First-principles data

BaFeTeO6 in P312, (11-20) face, 10.2 Å slab by r2SCAN (remark: doubtful) → largest spin moment on one atom 3.231 μB